[transition-state theory on r2SCAN+rVV10] amorphous HfO2 with 6.7 OH/nm², tetrakis(dimethylamido)hafnium adsorbed on a full inhibitor layer of HCOOH (bound by HCOOH + OH* → CHO2* + H2O; 6.7 per nm²), less one molecule per cell,, 1.19 nm² cell (remark: not checked against measurements; one patch of a glass that a learned potential made; with estimated vibrations): activation energy for molecular desorption from the Arrhenius equation at 250 °C = 1.17 eV, log10 of the pre-exponential factor for molecular desorption in s⁻¹ at 250 °C = 23.8, log10(k_des/s⁻¹) for molecular desorption at 150 °C = 9.9, log10(k_des/s⁻¹) for molecular desorption at 250 °C = 12.5
[transition-state theory on rev-vdW-DF2//r2SCAN+rVV10] clean (110) facet of W, reaction Hf(NO3)4 → HfN4O12* (with its ring open) at a full inhibitor layer of aniline (bound by aniline → C6H6N* + ½ H2; 2.7 per nm²), 1.48 nm² cell, gas at 10 Pa (remark: not checked against measurements; from a constrained structure, not a true saddle; the adsorbed precursor is ionized, so this holds only at about one per cell; the inhibitors move aside, over an unknown barrier; with estimated vibrations): lg(r_net / s⁻¹) per site, competing pathways excluded, T = 150 °C = 4.1, lg(r_net / s⁻¹) per site, competing pathways excluded, T = 250 °C = 4.0, lg(r_net / s⁻¹) per site, competing pathways excluded, T = 350 °C = 4.0
[rev-vdW-DF2//r2SCAN+rVV10] TiN(111), with a full layer of O in the places of the next N, and H on one O in three, reaction Mo(C6H6)2 → Mo(C6H6)* + C6H6, 0.93 nm² cell (remark: not checked against measurements; a structure isn't fully relaxed): energy of the adsorbed products relative to the separated reactants = -0.26 eV, overall reaction energy, separated reactants to separated products = 0.16 eV, product desorption energy = 0.42 eV
[transition-state theory on r2SCAN+rVV10] amorphous SiO2 with 4.1 OH/nm², reaction O-[C3H9Si]* + Ni(dmap)2 → O-Ni(dmap)* + [C3H9Si]dmap (Ni(dmap)2 = bis(1-dimethylamino-2-propoxo)nickel) at a full inhibitor layer of (dimethylamino)trimethylsilane (bound by SiMe3(NMe2) + H* → SiC3H9* + C2H7N; 2.8 per nm²), 1.45 nm² cell, gas at 10 Pa (remark: not checked against measurements; a higher saddle may lie on the way; crowded by its periodic images; one patch of a glass that a learned potential made; the slab has a lower form; with estimated vibrations): Arrhenius activation energy of the reaction from the adsorbed state at 250 °C = 2.62 eV, log10 of the pre-exponential factor for the reaction from the adsorbed state in s⁻¹ at 250 °C = 9.8, log10 k_fwd (k_fwd in s⁻¹, adsorbed reactant) at 250 °C = -15.5